| formula | space group | case | method | remark | isotropic ¹¹⁵In hyperfine coupling a [MHz] | axial ¹¹⁵In hyperfine coupling b (A∥ = a + 2b) [MHz] |
|---|---|---|---|---|---|---|
| cubic diindium trioxide | - | V_O center, charge +1, spin 1/2, about C1 symmetry, nucleus: In with 6 O at 2.17 to 2.28 Å, 3.36 Å from the atom with the most spin | PBEsol on HSE06 geometries | probably depends on the cell's size; the isotropic part lacks core polarization | 190 | 0.35 |
| InGaZnO4 (indium gallium zinc oxide) | P2/m | Mn_Ga center, Ga and Zn ordered in rows, charge +2, spin 1, about Cs symmetry, nucleus: In with 6 O at 2.15 to 2.34 Å, 3.61 Å from the atom with the most spin | HSE | the isotropic part lacks core polarization | 4.86 | 1.38 |